r²SCAN+rVV10 run on amorphous Si46N32C26H28 (SiCN:H, [H] = 21 at.%), reaction Si-N + NH3 → Si-NH2 + H-N of one molecule with one Si-N bond, at one 1.84 Å bond picked for a low transition state, with the attacked Si bonded to 1 N and 3 C, and the leaving N to 3 Si at angles of 84° and 132° to the bond, in the product (remark: the glass is a bond-switching model) finished: distance between the attacked Si and the leaving N = 3.01 angstrom, distance from the molecule-derived N to the attacked Si site = 1.74 angstrom, distance between the attacking molecule's nitrogen and the transferring hydrogen = 1.96 angstrom, N(leaving)–H(transferred) distance = 1.02 angstrom
r2SCAN run on single Ru interstitial in H-free a-SiOC containing 9% C, net charge 0, mean of the cells (remark: not checked against measurements; the glass is a bond-switching model; an electronic state is unsure; a saddle is unconfirmed) finished: Em (10 Å, from lowest-energy site) = 3.03 eV
HSE06 run on RbAg5Se3 (P4/nbm, No. 125), r2SCAN-relaxed structure (remark: its Fermi surface is small, so slight doping could change this greatly) finished: resistivity–mean free path product for transport along a, constant-λ approximation = 2410 ×10⁻¹⁶ Ω m², ρ₀λ product along c (constant mean free path approximation) = 3780 ×10⁻¹⁶ Ω m², resistivity times electron mean free path (same λ for all states, from the directional mean of the conductivity) = 2740 ×10⁻¹⁶ Ω m²
r2SCAN run on amorphous In-Ga-Zn oxide (In:Ga:Zn = 3:1:2), O atom (bonded to 3 In and 1 Zn; 3.53 Å from the defect) at an O vacancy (charge +2; the missing O was bonded to 2 In, 1 Ga and 1 Zn; nearest metals In at 2.1 Å, In at 2.3 Å, Ga at 2.4 Å, Zn at 2.9 Å and Ga at 3.3 Å) (remark: not checked against measurements; a learned potential made the glass; includes a lasting rearrangement of the glass; without the cell's charged background, about 0.2 eV higher per unit of positive charge; with the core hole its sign may differ) finished: O 1s XPS binding energy shift (initial-state approximation) referenced to the mean of all O sites in the defect-free film = -0.07 eV, initial-state O 1s core-level shift (CLS) from the same atom's binding energy in the pristine structure = 0.05 eV
ωB97M-V//ωB97X-D3(BJ) run on gaseous SiMe3(OAc), name: (acetato)trimethylsilane (remark: not checked against measurements) finished: ionisation energy (vertical) = 10.13 eV, adiabatic ionisation potential (AIP) = 8.92 eV
optB88-vdW//rev-vdW-DF2 run on CH3C(C)C(CH)CH3* ⟶ CH3C(C)CCH3* + CH* dissociation on the mixed Ru/Si-terminated (110) facet of RuSi (CsCl type) (remark: not checked against measurements) finished: reaction energy E_rxn, non-interacting separate adsorbates = 0.22 eV
scalar-relativistic LDA run on isolated neutral Be–Mo diatomic system, lowest-energy spin-unrestricted solution found (remark: unlike r2SCAN's) finished: Nα − Nβ at R = 1.6 Å = 2
r²SCAN+rVV10 run on hydroxylated monoclinic ZrO2(-111), with 4.5 bridging OH per nm², after adsorbing 6.0 HCl per nm², 1.33 nm² cell (remark: a rebuilt layer, which a real surface needn't reach) finished: mean net atomic charge (Bader) of added Cl with 1 Zr neighbors = -0.69 e, mean Cl-Zr bond distance for added Cl coordinated to 1 Zr = 2.534 angstrom